1. 4H-silicon carbide, initial symmetry P63mc, configuration 2: PET-OMAD-S (machine-learned potential) formation energy from the elements -0.27 eV/atom; vs experimental value: formation enthalpy -66.6 kJ/mol, or -0.345 eV/atom (4H)
2. YAg2Si2 (I4/mmm): DFT (LDA) (remark: doubtful: it includes the strain energy of another functional's geometry) formation energy from the elements -0.48 eV/atom
3. Hf2ZrSnS8 (P1), P1 order: r2SCAN+D3(BJ) formation energy from the elements -1.53 eV/atom
4. Y<sub>4</sub>Si<sub>2</sub>SeS (R3m): DFT-PBEsol formation energy from the elements -1.28 eV/atom
5. K<sub>2</sub>TeO<sub>4</sub> (potassium tellurate) (I4/mmm): RPA@r2SCAN (remark: doubtful: it includes the strain energy of another functional's geometry) formation energy from the elements -1.58 eV/atom
6. YPt<sub>5</sub>As (P4/mmm): PET-OMat-S (machine-learned potential) formation energy from the elements -0.72 eV/atom
7. CoPt<sub>4</sub>Ni<sub>2</sub>Cu (P4mm): DFT-HSE06 (remark: doubtful) formation energy from the elements -0.36 eV/atom
8. HfTiP (P-62m): PET-OMAD-S (machine-learned potential) formation energy from the elements -1.20 eV/atom